NiAu₂Zn₃, (101) film, ~9 Å thick, indexed on the ordered crystal's axes; HSE06; vacuum work function: 4.27 eV
ordered KNa₀.₅Li₁.₅NiO₂ in C222, No. 21; HISS; magnetic moment per atom: 0.17 Bohr magnetons per atom
Ag2Nb3Se6Te in Amm2, (010) surface, 5.1 Å film; HSE06 (remark: doubtful: it includes the strain energy of another functional's geometry); surface formation energy: 0.87 J/m^2
ScPtAg in P4/nmm, No. 129, (100)-oriented surface, slab thickness = 8.7 Å; rev-vdW-DF2 (remark: doubtful: it includes the strain energy of another functional's geometry); surface formation energy: 1.70 J/m^2
ordered HfTa₀.₅Nb₀.₅O₄ in Cmm2, No. 35, (010)-oriented surface, slab thickness = 10.2 Å; SevenNet-l3i5 (machine-learned potential) (remark: doubtful: a label or description may not fit the structure that was computed); surface formation energy: 0.88 J/m^2
Ti₂PdCu₂ in P4/nmm, No. 129; PBEsol; near-Fermi-level density of states (DOS, window half-width ≈ 0.4 eV): 0.585 states/eV per atom
CeIr₂Sn₂ in P4/nmm, No. 129, (100)-oriented surface, slab thickness = 8.8 Å; PBEsol; vacuum work function: 4.20 eV
ZrAgZn₂ in Fm3̄m, No. 225; r2SCAN; heat of formation: -0.18 eV/atom
6H-BaFeO₃ in P6₃/mmc, No. 194; LDA; near-Fermi-level density of states (DOS, window half-width ≈ 0.4 eV): 0.257 states/eV per atom; spin polarisation in the vicinity of the Fermi level: -57.56 %; maximum local spin moment: 3.459 μB
Hf₂RuSi₂ in P4/mbm, No. 127; LDA; calculated bandgap energy: 0.00 eV
ZrTi₂GeO₈ in Cmm2, No. 35, (010)-oriented surface, slab thickness = 9.9 Å; BEEF-vdW; conduction band minimum below the vacuum level: 6.14 eV
Zr₅Zn₄Ga in P4/mmm, No. 123; LDA (remark: doubtful: it includes the strain energy of another functional's geometry); heat of formation: -0.36 eV/atom
Pt3Au2Cu4 in C2/m, (001) surface, 15.6 Å film; PBEsol; calculated bandgap energy: 0.00 eV
Sc4Rh3Cu in P4/mmm, (110) surface, 11.2 Å film; SevenNet-l3i5 (machine-learned potential); surface formation energy: 1.11 J/m^2
ThSi2-type uranium disilicide, (100)-oriented surface, slab thickness = 7.7 Å; PBEsol; vacuum work function: 3.87 eV; vs experiment: USi2 (phase not stated): work function 3 eV (thermionic emission)
CaSnO3 in R-3, (10-11) surface, 9.1 Å film; HSE06; surface formation energy: 1.35 J/m^2